Simulation summary

Mg2Pt [I4/mcm] by DFT (r2SCAN) -> cell volume per atom 19 Å3/atom
Pt3Cu2 [R-3m], neutral Pt-on-Cu antisite, 35-atom cell, Cu-rich by DFT (r2SCAN) -> E_f 0.5 eV
Ta-Fe-Co compound Ta2Fe3Co, thin film exposing the (10-10) face, thickness ≈ 12 Å, indices referred to the ordered cell, Mo substituted for the outermost Fe by vdW-DF2 -> work function 4.5 eV
tetragonal Ta-Mn compound Ta4Mn [I4/m, no. 87], (110) slab, 10.2 Å slab by hybrid DFT (HSE06) (remark: doubtful: it includes the strain energy of another functional's geometry) -> surface energy σ 2.9 J m⁻²
rhombohedral cobalt copper telluride Co3Cu3Te8 [R-3m, no. 166], neutral antisite Cu on the Te sublattice (next to 2 Co and 2 Cu), 28-atom host supercell by DFT (r2SCAN) -> average outward breathing displacement of the defect's nearest neighbours -0.013 Å, maximum host-atom displacement Δr_max 0.105 Å
Hf4S7Se, neutral S vacancy (site 2 of 7) in a sheet, 36-atom cell by DFT (r2SCAN) -> work function 4.9 eV
trigonal lithium calcium gallium fluoride LiCaGaF6 [P312, no. 149], neutral interstitial F, 27-atom host supercell by vdW-DF-cx -> net magnetic moment of the simulation cell (spin only) 1 μB, maximum spin magnetic moment on a single atom 0.559 μB
InClBr2 [P1] by rVV10 -> cell volume per atom 30 Å3/atom